Calculations on FeNi [No. 129] (started as P4/nmm) with PBE yield a cell length a of 2.487 angstrom, a lattice parameter c of 7.299 angstrom, a ρ of 8.429 g/cm³, a mean nearest-neighbour distance of 2.487 angstrom and a shortest interatomic distance involving Ni of 2.487 angstrom. In experiments on FeNi (tetrataenite, P4/mmm), the density is 8.275 g/cm³ (calculated from cell). With PBEsol, we obtain for Ni₉Pt₂Fe [No. 123] (+3% biaxial strain in the (110) plane) a lattice strain perpendicular to the (110) planes of -1.885 %.